Simulation summary

With r2SCAN, we obtain for Sc5ZrN4 in C2/m a net magnetic moment μ of 0.0 μB/atom.

With strained cells' levels (r2SCAN, without spin-orbit coupling), we obtain for CdTe2 in Pa-3 (temperature: 600, bands: hse06, carriers: holes, doping: 19) a hole deformation potential of 2.7 eV.

With HSE06, we obtain for tetragonal zircon BVO a calculated band-gap energy of 3.7 eV.

Calculations on Gd5O12Y3 in I2_12_12_1 with r2SCAN yield a shear modulus G of 61 GPa and a Young modulus of 161 GPa.

With r2SCAN, we obtain for C2NbSc in P6_3/mmc a formation enthalpy of -0.6 eV/atom.

With r2SCAN, we obtain for IrRh6RuV in Cmmm a V/N of 14 A^3/atom.

Calculations on Ru4Sc3Th in R-3m with r2SCAN yield a bulk modulus K of 151 GPa.

Calculations on BiTl in Pm-3m with r2SCAN yield a net magnetic moment μ of 0.0 μB/atom.

Calculations on HfNiO3 in R3c with r2SCAN+U, with HSE06's ε∞ yield a low-frequency dielectric constant of 16.

Calculations on AsMg2P3Sn2 in C2 with r2SCAN+rVV10 yield a formation enthalpy of -0.4 eV/atom.

Calculations on GeHgSe3 in P222_1 with r2SCAN+rVV10 yield a net magnetic moment μ of 0.0 μB/atom.

With r2SCAN, from the optical spectrum, we obtain for S8Ta3Ti in P-3m1 a Drude plasma frequency of 4.09 eV.

Calculations on BiHf3 in P4_2/n with r2SCAN, with independent particles yield a film k at 193 nm of 2.29, a film refractive index at 193 nm of 2.01 and a thickness needed to block 193 nm light to OD 3 of 46 nm.

Calculations on C6Cs2K4Pd3 in C2/m with r2SCAN yield a mass density of 3.51 g/cm³, an energy relative to the most stable decomposition products of 6 meV atom⁻¹ and an energy of cohesion of 4.24 eV/atom.

Calculations on Cr4GeO18Ti5 in P1 with r2SCAN+U yield a min ω_opt(Γ) of 129 cm-1.

With r2SCAN+D4 with independent particles and HSE06's gap, we obtain for Ga2Ge2TeSe in R3m a spread in the absorption edge across light polarizations of 0.45 eV, a theoretical maximum solar cell efficiency for a film 500 nm thick of 25.7 %, an ion-clamped dielectric constant within the independent-particle approximation (IPA) of 10.02 and a linear absorption coefficient at a wavelength of 589 nm of 5.59 per μm.

Calculations on TiTaOs4AlSi in P4/mmm (temperature: 300) with Boltzmann equation in the hybrid HSE06 yield an average lattice thermal conductivity at room temperature from the Boltzmann transport equation (HSE06) of 20.94 W m⁻¹ K⁻¹, a LTC in the most thermally resistive direction at room temperature from the phonon Boltzmann equation at the HSE06 level of 20.05 W m⁻¹ K⁻¹, a lattice thermal conductivity anisotropy ratio κ_max/κ_min at room temperature (BTE, HSE06) of 1.07, an average phonon linewidth as a percentage of frequency at room temperature from a BTE calculation at the HSE06 level of 0.40 % and a relative coherence contribution to the lattice thermal conductivity at room temperature (BTE, HSE06) of 0.52 %.

With r2SCAN+U, we obtain for Fe2TiO5 in Cmcm a mass density of 4.34 g/cm³ and an energy relative to the most stable decomposition products of 28 meV atom⁻¹. In experiments on Fe2TiO5 (Cmcm), the density is 4.39 g/cm³ (pseudobrookite, mineral specific gravity).

Calculations on monoclinic yttrium borate (temperature: 300) with HSE06 yield a κ_L along the highest-κ_L direction (BTE, HSE06, 300 K) of 7.97 W m⁻¹ K⁻¹, an average lattice thermal conductivity without isotope scattering at room temperature from the Boltzmann transport equation using HSE06 of 6.54 W m⁻¹ K⁻¹, a relative contribution of four-phonon processes to the scattering of heat-carrying modes at room temperature, from the Boltzmann transport equation with HSE06 of 4.0 %, a phonon mean-free-path at a normalised accumulated thermal conductivity of 0.5 at room temperature (Peierls–Boltzmann equation, HSE06) of 63.5 nm, a HSE06 lattice thermal conductivity in the a direction at room temperature from the phonon BTE of 5.97 W m⁻¹ K⁻¹ and a lattice thermal conductivity along the b axis at room temperature from the Boltzmann transport equation with HSE06 of 5.64 W m⁻¹ K⁻¹.

With Boltzmann equation in r2SCAN, we obtain for Tl-leucite (AlO6Si2Tl) (temperature: 300) a r2SCAN average phonon linewidth-to-frequency ratio at room temperature of 8.3 %.

With HSE06, we obtain for AlGe2O12Sn2Ta in Cmm2 a calculated band-gap energy of 3.7 eV.

With r2SCAN, we obtain for O3PbRa in Pm-3m a formation enthalpy of -1.8 eV/atom.

Calculations on Sr3AgHBrF3 in Imm2 with r2SCAN yield a V/N of 21 A^3/atom.

With PBEsol, we obtain for V2Mo2Fe2Si5 in Ibam (remark: the magnetic order is undecided) a net magnetic moment μ of 0.0 μB/atom.